With HISS, we obtain for PtNi2Ga (100) [I-4m2, no. 119] (3.7 Å thick film) (remark: doubtful: it includes the strain energy of another functional's geometry) a surface energy of 2.04 J/m2.

With MS-B86bl, we obtain for BaZnGe (11-20) [P6_3/mmc, no. 194] (8.8 Å thick film) (remark: doubtful: it includes the strain energy of another functional's geometry) a surface energy of 0.65 J/m2.

Calculations on PdCrO4 (110) [I4_1md, no. 109] (6.7 Å thick film) with PET-OMat-S (machine-learned potential) yield a surface energy of 1.09 J/m2.

With HISS, we obtain for ScZr2Zn5 (100) [I4/mmm, no. 139] (11.1 Å thick film) (remark: doubtful: it includes the strain energy of another functional's geometry) a surface energy of 1.65 J/m2.

With r2SCAN, we obtain for B1 PbTe (110) (6.8 Å thick film) a surface energy of 0.50 J/m2.

With PET-OMat-S (machine-learned potential), we obtain for Ca2LaAu2 (101) [P4/mbm, no. 127] (7.6 Å thick film) a surface energy of 0.68 J/m2.

With HSE06, we obtain for CaRhNiSi2 (100) [I-4m2, no. 119] (4.0 Å thick film) (remark: doubtful: it includes the strain energy of another functional's geometry) a surface energy of 1.49 J/m2.

With PET-OMat-S (machine-learned potential), we obtain for the (0001) surface of La2Pd6Al [R-3m] (11.6 Å film) a surface energy of 0.83 J/m2.